Calculated properties

Task: estimate the r²SCAN+rVV10 result for a free-standing (011) film of 6 cation layers cut from polar orthorhombic (Pca21) HfO2 (polar axis c, 1×2 cell, with 1 × (O²⁻ added on the positive face and O²⁻ taken off on the negative face) per 74 Å² cell) (remark: not checked against measurements; the bare film is only metastable).
Answer: energy change relative to the bare film per pair of surface charges added (negative = favorable) -2.285 eV and IP − IP_bare (each from the bulk valence band edge and averaged over both faces) -0.04 eV

Q: What does PBEsol on r²SCAN+rVV10 geometries give for an unsupported 6-cation-layer Hf0.5Zr0.5O2 (100) slab cleaved from the antipolar Pbca phase (indexed on a 10.0 × 5.2 × 5.1 Å cell, Hf and Zr in alternate planes, with 1 × (O replaced by NH) on each face per 27 Å² cell) (remark: not checked against measurements; the bare film is only metastable)?
A: The ΔE per O → NH substitution vs. the bare slab (NH3 in, H2O out, negative if favorable) is 1.233 eV.

Q: What does r²SCAN on r²SCAN+rVV10 geometries give for a freestanding (112)-oriented tetragonal ZrO2 (P42/nmc) thin film with a thickness of 8 cation layers (indexed on a 3.6 × 3.6 × 5.2 Å cell, with 1 × (3 O replaced by 2 N) on each face per 37 Å² cell) (remark: not checked against measurements; the bare film is only metastable; it may have no barrier to the lower form; only metastable)?
A: The formation energy from the clean slab per 2 N substituted for 3 O (NH3 consumed, H2O released, negative if exothermic) is 4.381 eV.